First-principles data

interstitial O near the interface of amorphous SiO2 on amorphous InGaZnO4 (model 2), 5.2 Å into the amorphous InGaZnO4 from interface 2, bonded to 1 O at charge +2, bonded to 1 Si + 2 Zn at charge -2; TASK (remark: one site in one model; the glass itself may hold the carrier; the defect moves or rebonds away from this site; its depth differs with its charge; the same calculation in HSE06 missed its lab check); defect level (+1/0) above E$_V$ of a-InGaZnO$_4$: 0.23 eV; defect level (0/-2) above E$_V$ of a-InGaZnO$_4$: 0.33 eV
F interstitial near the amorphous Al$_2$O$_3$/amorphous InGaZnO$_4$ interface, 6.3 Å past interface 2 into the amorphous InGaZnO$_4$, for q = +1 bound to 2 In, for q = -1 bound to 2 In + 1 Zn; TASK (remark: one site in one model; a metastable level in HSE06; involves a charge at which the stack's own anions bond to each other; the same calculation in HSE06 missed its lab check); defect level (+1/0) above E$_V$ of a-InGaZnO$_4$: 0.75 eV